Simulation summary

A small electron polaron in BeSe4Zn3 (#121) was studied in r2SCAN (remark: no self-trapped carrier was found), where its self-trapping energy equals 0.00 eV.

A self-trapped hole in CuAuGa2O4 (P-6m2) was studied in r2SCAN (remark: no self-trapped carrier was found), where its self-trapping energy equals 0.00 eV.

A small hole polaron in layered perovskite La2O7Ti2 (#4) was studied in r2SCAN, where its self-trapping energy equals 0.61 eV, its energy level above the valence band maximum equals 1.70 eV and its lattice distortion energy equals 1.09 eV.

Within r2SCAN, a small electron polaron in 10H-CSi (#156) (remark: no self-trapped carrier was found) is found to have a self-trapping energy of 0.00 eV.

Within r2SCAN, a small electron polaron in Al10O16Zn (#160) (remark: no self-trapped carrier was found) is found to have a self-trapping energy of 0.00 eV.

A small electron polaron in kesterite Ag2SnTe4Zn was studied in r2SCAN+rVV10 (remark: no self-trapped carrier was found), where its self-trapping energy equals 0.00 eV.

A self-trapped hole in Mg3SeS2 (Immm) was studied in r2SCAN, where its self-trapping energy equals 0.13 eV, its energy level above the valence band maximum equals 1.04 eV and its lattice distortion energy equals 0.91 eV.

Within r2SCAN, a small hole polaron in chalcopyrite BeN2Si is found to have a self-trapping energy of 0.14 eV, an energy level above the valence band maximum of 1.08 eV and a lattice distortion energy of 0.94 eV.

Within r2SCAN, a small hole polaron in wurtzite InN (#186) (remark: no self-trapped carrier was found) is found to have a self-trapping energy of 0.00 eV.

Within r2SCAN+rVV10, a small electron polaron in ordered InAs0.875P0.125 (#216) (remark: no self-trapped carrier was found) is found to have a self-trapping energy of 0.00 eV.

Within r2SCAN, a small electron polaron in O9S2Zn3 (#11) (remark: no self-trapped carrier was found) is found to have a self-trapping energy of 0.00 eV.

A small electron polaron in BeMgO2 (#33) was studied in r2SCAN (remark: no self-trapped carrier was found), where its self-trapping energy equals 0.00 eV.

A self-trapped electron in BaMg2Bi2 (P-3m1) was studied in r2SCAN+rVV10 (remark: no self-trapped carrier was found), where its self-trapping energy equals 0.00 eV.

Within r2SCAN, a self-trapped electron in ZnPt3O6 (Cmmm) (remark: no self-trapped carrier was found) is found to have a self-trapping energy of 0.00 eV.

Within r2SCAN, a small hole polaron in o-HfO2 (#29) is found to have a self-trapping energy of 0.57 eV, an energy level above the valence band maximum of 1.63 eV, a lattice distortion energy of 1.06 eV and a hopping barrier of 0.04 eV.

A small electron polaron in Mg4N4Zr (#2) was studied in r2SCAN (remark: no self-trapped carrier was found), where its self-trapping energy equals 0.00 eV.

A small hole polaron in LiNbO3-type MgO3Ti (#161) was studied in r2SCAN, where its self-trapping energy equals 0.64 eV, its energy level above the valence band maximum equals 1.81 eV, its lattice distortion energy equals 1.17 eV and its hopping barrier equals 0.07 eV.

Within r2SCAN, a small hole polaron in H7LiMg2Ru (#194) is found to have a self-trapping energy of 0.97 eV, an energy level above the valence band maximum of 2.42 eV, a lattice distortion energy of 1.45 eV and a hopping barrier of 0.20 eV.

A self-trapped hole in Bi2O2(SeO4) (Ccce) was studied in r2SCAN, where its self-trapping energy equals 0.65 eV, its energy level above the valence band maximum equals 2.21 eV and its lattice distortion energy equals 1.56 eV.

Within r2SCAN, a small hole polaron in AuFO (#148) is found to have a self-trapping energy of 0.13 eV, an energy level above the valence band maximum of 0.45 eV, a lattice distortion energy of 0.32 eV and a hopping barrier of 0.05 eV.

Within r2SCAN+rVV10, a small electron polaron in InScTe3 (#36) (remark: no self-trapped carrier was found) is found to have a self-trapping energy of 0.00 eV.

A small hole polaron in Ba3Sn2 (#96) was studied in r2SCAN (remark: no self-trapped carrier was found), where its self-trapping energy equals 0.00 eV.

A small hole polaron in ordered Mg0.5Cd0.5SiAs2 (#82) was studied in r2SCAN (remark: no self-trapped carrier was found), where its self-trapping energy equals 0.00 eV.

A small electron polaron in Ag2CdGeSe2Te2 (#5) was studied in r2SCAN+rVV10 (remark: no self-trapped carrier was found), where its self-trapping energy equals 0.00 eV.